First-principles data

Q: What does DFT (r2SCAN) give for SrCoS2O8 [C2/m]?
A: The calculated band gap is 1.78 eV.

Q: What does MACE-MPA-0 (machine-learned potential) give for Ba₂SrTi₃O₉ [P3m1, #156]?
A: The bulk modulus B_0 is 112 GPa.

Task: estimate the DFT (PBEsol) result for TaIrNi [P6₃/mmc, #194] (remark: without LO-TO splitting).
Answer: maximum zone-center phonon frequency (no LO-TO splitting) 247 cm-1

Q: What does hybrid DFT (HSE06) give for Rb₂VI₃F [Immm, #71]?
A: The calculated band gap is 2.86 eV.